DFT results

r2SCAN meta-GGA predicts that Hf3Ti9Ga4N2 (Fmmm) has a mean distance from Hf to its nearest neighbour of 2.387 Å.

r2SCAN+D3(BJ) gives Hf2TiTaS2Te5Se (Pm) a mean distance from Hf to its nearest neighbour of 2.532 Å and a mean distance from Ti to its nearest neighbour of 2.428 Å.